First-principles data

When InV4Cu3O12 in Im-3 is calculated with DFT-r2SCAN, the elastic constant C44 is 86.42 GPa, the largest spin moment on one atom is 0.922 μB, the Poisson's ratio (Hill average) is 0.324, the longitudinal speed of sound in a polycrystal is 7.785 km/s, the transverse speed of sound in a polycrystal is 3.970 km/s and the elastic Debye temperature is 622.5 K.